{"compound": "TiMo3S5Se3", "space_group": "Cm, No. 8", "system": "substitutional antimony impurity at the molybdenum site (Sb_Mo) (site 3 of 3), 1-in-6 replacement", "method": "r2SCAN+rVV10", "density of states within about 0.4 eV of the Fermi energy [states/eV per atom]": 0.281}
{"compound": "ordered ScP0.5As0.5", "space_group": "R-3m, No. 166", "system": "neutral arsenic vacancy (V_As), 28-atom supercell", "method": "DFT-r2SCAN", "density of states within about 0.4 eV of the Fermi energy [states/eV per atom]": 0.241}
{"compound": "Sc2Mn2CoAl", "space_group": "C2/m, No. 12", "method": "DFT-r2SCAN", "density of states within about 0.4 eV of the Fermi energy [states/eV per atom]": 0.909, "spin polarisation near the Fermi level [%]": -16.68, "max. atomic spin moment m_s [μ_B]": 2.100}
{"compound": "MnPd5As", "space_group": "P4/mmm, No. 123", "method": "HISS", "density of states within about 0.4 eV of the Fermi energy [states/eV per atom]": 0.216, "spin polarisation near the Fermi level [%]": 18.46, "max. atomic spin moment m_s [μ_B]": 4.625}
{"compound": "Sr3Pd7Si2", "space_group": "C2/m, No. 12", "system": "substitutional bismuth impurity at the silicon site (Bi_Si), 1-in-6 replacement", "method": "DFT-HSE06", "density of states within about 0.4 eV of the Fermi energy [states/eV per atom]": 0.301}
{"compound": "ScIrCoB2", "space_group": "I-4m2, No. 119", "system": "neutral iridium on the cobalt site (Ir_Co), 25-atom supercell", "method": "HSE12s", "density of states within about 0.4 eV of the Fermi energy [states/eV per atom]": 0.312}
{"compound": "Sc3CuZn3Si2", "space_group": "P-62m, No. 189", "method": "MS2", "density of states within about 0.4 eV of the Fermi energy [states/eV per atom]": 0.304}
{"compound": "ordered HfTaS2.5Se1.5", "space_group": "P3m1, No. 156", "system": "neutral sulfur on the selenium site (S_Se) (site 2 of 3), 36-atom supercell", "method": "optB88-vdW", "density of states within about 0.4 eV of the Fermi energy [states/eV per atom]": 0.356}
{"compound": "Ca3Ga2Ge4", "space_group": "C2/m", "method": "optB88-vdW", "density of states within about 0.4 eV of the Fermi energy [states/eV per atom]": 0.217}
{"compound": "HfTa2Nb2C5", "space_group": "C2/m", "system": "Ge substituting for C (next to 1 Hf, 2 Nb and 3 Ta), 1 in 15", "method": "DFT-r2SCAN", "density of states within about 0.4 eV of the Fermi energy [states/eV per atom]": 0.312}
{"compound": "Ti2RuB2", "space_group": "P4/mbm, No. 127", "system": "neutral ruthenium on the titanium site (Ru_Ti), 30-atom supercell", "method": "DFT-HSE06", "density of states within about 0.4 eV of the Fermi energy [states/eV per atom]": 0.251}
{"compound": "Ba2CaPt7B2", "space_group": "C2/m", "system": "neutral Pt interstitial, 36-atom cell", "method": "r2SCAN+SOC", "density of states within about 0.4 eV of the Fermi energy [states/eV per atom]": 0.281}
{"compound": "monoclinic Pt3Si", "system": "substitutional iron impurity at the platinum site (Fe_Pt) (site 1 of 3), with 16.7% iron", "method": "TM", "density of states within about 0.4 eV of the Fermi energy [states/eV per atom]": 0.471, "spin polarisation near the Fermi level [%]": -28.35, "total magnetic moment per cell [μ_B]": 2.228, "max. atomic spin moment m_s [μ_B]": 2.181}
{"compound": "ZrRu6P4", "space_group": "P-6m2, No. 187", "method": "r2SCAN+SOC", "density of states within about 0.4 eV of the Fermi energy [states/eV per atom]": 0.358}
{"compound": "Ti5Se4", "space_group": "I4/m", "system": "Ni substituting for Ti (12-fold site), 1 in 15", "method": "vdW-DF-C09", "density of states within about 0.4 eV of the Fermi energy [states/eV per atom]": 0.790}
{"compound": "PdAgCu4Sn2", "space_group": "Pm, No. 6", "system": "neutral copper vacancy (V_Cu) (site 3 of 4), 32-atom supercell", "method": "DFT-r2SCAN", "density of states within about 0.4 eV of the Fermi energy [states/eV per atom]": 0.311}